Calculated properties

Within r2SCAN, V_Ga^0 in Ag2AlGaSc4 (space group P4/mmm, #123) (gallium chemical potential at its upper limit) is found to have a formation energy E_f of 2.71 eV.